Computed values

amorphous Al2O3 between Pt(111) electrodes, Pt atom (bonded to 1 Al at 2.45 Å and 9 Pt at 2.68 to 2.97 Å; in the electrode's outer plane) in a stack / LAK ΔSCF on r2SCAN geometries (remark: atoms' shifts narrowly missed their lab check; one small model of the interface) / core-level Pt 4f binding-energy shift (relative to the mean line inside the electrode): 0.18 eV
pair of Pt(111) electrodes separated by amorphous HfO₂, Pt atom (bonded to 9 Pt at 2.69 to 2.92 Å and 2 Hf at 2.98 to 3.46 Å; in the electrode's outer plane) in a stack / PBEsol ΔSCF on r2SCAN geometries (remark: atoms' shifts narrowly missed their lab check; one small model of the interface; the stack has a lower, rebuilt form) / core-level Pt 4f binding-energy shift (relative to the mean line inside the electrode): -0.16 eV / initial-state part of the Pt 4f shift (relative to the mean line inside the electrode): -0.40 eV / final-state (screening) part of the Pt 4f shift (relative to the mean line inside the electrode): 0.24 eV
pair of Pt(111) electrodes separated by amorphous ZrO₂, Pt atom (bonded to 12 Pt at 2.74 to 2.83 Å; 4.6 Å into the electrode from the electrode's outer plane) in a stack / r2SCAN ΔSCF (remark: atoms' shifts narrowly missed their lab check; one small model of the interface) / core-level Pt 4f binding-energy shift (relative to the mean line inside the electrode): 0.01 eV
pair of Pt(111) electrodes separated by amorphous SiO₂, Pt atom (bonded to 1 Si at 2.29 Å and 9 Pt at 2.69 to 3.01 Å; 0.3 Å outside the electrode's outer plane) in a stack / PBEsol ΔSCF on r2SCAN geometries (remark: atoms' shifts narrowly missed their lab check; one small model of the interface; the stack has a lower, rebuilt form) / core-level Pt 4f binding-energy shift (relative to the mean line inside the electrode): 0.18 eV / initial-state part of the Pt 4f shift (relative to the mean line inside the electrode): -0.19 eV / final-state (screening) part of the Pt 4f shift (relative to the mean line inside the electrode): 0.37 eV